First-principles data

Task: estimate the vdW-DF-cx result for hexagonal Mo3WSe8 (space group P-6m2) (+1.5% uniaxial strain along [11-20], other dimensions held).
Answer: calculated minimum vertical band gap 1.258 eV

Task: estimate the DFT-LDA result for rhombohedral zinc hexafluorotitanate (ZnTiF6) (space group R-3).
Answer: calculated minimum vertical band gap 4.203 eV